{"compound": "tetragonal Y3AgGa12", "space_group": "P4/mmm", "method": "DFT (r2SCAN)", "reflectivity (450 nm) [%]": 71, "reflectivity (550 nm) [%]": 73, "reflectivity (633 nm) [%]": 72, "reflectivity (650 nm) [%]": 72}
{"compound": "Fe4Pt", "space_group": "I4/m", "method": "DFT (r2SCAN)", "reflectivity (450 nm) [%]": 51, "reflectivity (550 nm) [%]": 58, "reflectivity (633 nm) [%]": 62, "reflectivity (650 nm) [%]": 62}